DFT results

Crystal, Symmetry, Functional, Result
La2OS2, Ibam, r2SCAN + SOC, valence spin splitting 0.00 meV; valence spin splitting coefficient α 0.00 eV Å; conduction spin splitting 0.00 meV; conduction spin splitting coefficient α 0.00 eV Å
ScTiTaO6, P42nm, r2SCAN + SOC, valence spin splitting 0.00 meV; conduction spin splitting 30 meV
Li6O4Zn, P4_2/nmc, r2SCAN + SOC, valence spin splitting 0.00 meV; valence spin splitting coefficient α 0.00 eV Å; conduction spin splitting 0.00 meV; conduction spin splitting coefficient α 0.00 eV Å
LiClO4, Pnma, r2SCAN + SOC, valence spin splitting 0.00 meV; valence spin splitting coefficient α 0.00 eV Å; conduction spin splitting 0.00 meV; conduction spin splitting coefficient α 0.00 eV Å